r2SCAN + T-matrix and Boltzmann transport run on cubic aluminium phosphide, tin incorporated on the phosphorus sublattice (Sn_P), charge -1, no free-carrier scattering, 1e20 defects/cm³ (remark: this method missed its lab check on dopants that give free carriers; the defect's scattering is probably a little low) finished: lattice thermal conductivity at 300 K with defect scattering from force-constant changes only = 74.1 W/m·K
PBEsol + dilute-defect thermodynamics run on orthorhombic zirconium disilicide (space group #63), 0.2 at.% excess Zr (remark: the same calculation in r2SCAN missed its lab check on diffusion in compounds; a lower path may exist) finished: effective activation energy for Zr vacancy-mediated diffusion along the a axis at 300 °C (formation + migration) = 8.53 eV, Arrhenius activation energy of Da for the Si antisite-vacancy pair at 300 °C, including defect formation and migration = 11.50 eV, Arrhenius activation energy of Da for the Zr antisite-vacancy pair at 300 °C, including defect formation and migration = 2.26 eV, effective activation energy for divacancy-mediated diffusion along the a axis at 300 °C (formation + migration) = 5.99 eV, total effective diffusion barrier (formation + migration) for Zr_i along [100] at 300 °C = 4.63 eV
HSE06 (relaxed in HSE06) + transition-state theory with r2SCAN prefactors run on interstitial H in amorphous In-Ga-Zn oxide (In:Ga:Zn = 3:1:2), 168-atom sample no. 4 (remark: a learned potential made the glass; the activation energy is too high, to judge by measurements) finished: activation energy for defect diffusion (charge +1, 100–400 °C) = 1.23 eV, log10 D0 (cm²/s), q = +1, 100–400 °C = -0.9
HSE06-D3(BJ)//r2SCAN+rVV10 run on amorphous InGaZnO4 with 6.9 OH per nm², reaction O-H* + MoO2Cl2 → O-MoO2Cl* + HCl (first ligand exchange), 1.16 nm² cell (remark: not checked against measurements; one patch of a glass that a learned potential made) finished: adsorption energy before reaction (negative if bound) = -1.88 eV, energy of reaction between isolated reactants and isolated products = -1.10 eV, reaction energy to the adsorbed product state, referenced to the separated reactants, before desorption = -1.44 eV, desorption energy of the gaseous product = 0.34 eV
PBEsol + Boltzmann transport with a constant mean free path run on cubic GaSc₃C (space group #221), r2SCAN structure (remark: the same calculation in r2SCAN missed its lab check; its Fermi surface is small, so slight doping could change this greatly) finished: 295 K ordinary Hall coeff. (low field, − for electrons, + for holes) = -122 ×10⁻¹⁰ m³/C
HSE06 at r2SCAN's lattice run on HfZrO4 (space group Pc), C on O's site next to C on O's site, polar orthorhombic phase, Hf and Zr in alternate (001) planes, charge 0, at a 4-fold site of O, C1 symmetry finished: C–C bond length at the defect = 1.360 Å
ωB97M-V with measured sublimation enthalpies and rev-vdW-DF2's formation energy of the solid run on the reaction Mo(C6H6)2(g) + 2/3 Si3H8(g) → MoSi2(s) + 2 C6H6(g) + 8/3 H2(g) (remark: this method missed its lab check) finished: reaction enthalpy at 298 K = -4.09 eV
r²SCAN run on amorphous In-Ga-Zn-O (In:Ga:Zn = 4:2:3), Zn atom (bonded to 5 O; 2.53 Å from the defect) at interstitial H (charge -1; as a hydroxyl; nearest metals In at 2.3 Å, In at 2.5 Å, Zn at 2.5 Å, In at 2.6 Å and In at 2.8 Å) (remark: such values missed their lab check; a learned potential made the glass; metals trap two of the electrons, and in HSE06 such forms are almost never as stable as charge +1) finished: zinc-67 quadrupolar coupling C_Q = -13.8 MHz, asymmetry parameter η of the electric field gradient tensor = 0.25
scalar-relativistic r2SCAN run on an isolated pair of neutral Al and Xe atoms, lowest electronic state found, spin-unrestricted finished: ⟨S²⟩ value at R = 0.25 Å = 0.75, ⟨S²⟩ value at R = 0.3 Å = 0.75, ⟨S²⟩ value at R = 0.35 Å = 0.75, ⟨S²⟩ value at R = 0.4 Å = 0.76, ⟨S²⟩ value at R = 0.45 Å = 8.76, ⟨S²⟩ value at R = 0.5 Å = 3.78
transition-state theory on ωB97M-V//r2SCAN+rVV10 run on a-Al₂O₃ (7.2 OH/nm²), reaction O-H* + Hf(OiPr)4 → O-Hf(OiPr)3* + iPrOH (Hf(OiPr)4 = tetraisopropoxohafnium), 2.22 nm² cell, gas at 10 Pa (remark: r2SCAN+rVV10 missed its lab check on sticking probabilities; a higher saddle may lie on the way; an upper limit; includes a surface proton's move; no saddle was found; one patch of a glass that a learned potential made; the slab has a lower form) finished: log10 of the site-normalized net reaction rate in s⁻¹ at 150 °C, with competing channels neglected = 4.1, log10 of the site-normalized net reaction rate in s⁻¹ at 250 °C, with competing channels neglected = 4.1, log10 of the site-normalized net reaction rate in s⁻¹ at 350 °C, with competing channels neglected = 4.0, log10 of the site-normalized net reaction rate in s⁻¹ at 450 °C, with competing channels neglected = 4.0
CCSD(T)//ωB97X-D3(BJ) run on gas-phase dissociation TiCl2(OEt) → TiCl(OEt) + Cl (remark: not checked against measurements) finished: bond cleavage energy at 0 K = 4.82 eV
LC-ωPBE-D3(BJ)/SMD//B3LYP-D4 with no outer waters run on aqueous ligand substitution [Ti(C₂H₃O₂)(OH)₃(H₂O)] + C₂H₄O₂ → [TiO(C₂H₃O₂)₂(H₂O)₂] + H₂O, ligand, in any protonation state: acetate (remark: not checked against measurements, and ωB97M-V/SMD's mean absolute error on binding constants is 8.1 log units) finished: logarithmic equilibrium constant log K at 25 °C = 2.2